DFT results

r2SCAN with spin-orbit coupling run on In2SnSe in I-42d finished: inversion energy by r2SCAN (negative if inverted) = -0.15 eV
r2SCAN with spin-orbit coupling run on TiAs (titanium arsenide) in P63/mmc finished: inversion energy by r2SCAN (negative if inverted) = -2.96 eV